Simulation summary

- hexagonal Ca2Cu2PAs (space group P-6m2, hexagonal): OFR2 calculated band-gap energy 0.0 eV
- Sr2Cu3O5 (space group Cmmm), +1.6% uniaxial strain along [100]: HSE06 average volume per atom 13 Å³ per atom